Formula & Case & Functional & Remark & Initial-state part of the S 2p3/2 shift (relative to S bonded to 2 C in gaseous thiophene) [eV] \\
\hline
clean (100) surface of germanium with p(2×2) ordering of buckled dimers & S atom (bonded to 2 C) of intact adsorbed thiophene, at a coverage of 0.78/nm² & r2SCAN ΔSCF on r2SCAN+rVV10 geometries & not checked against measurements & 0.08 \\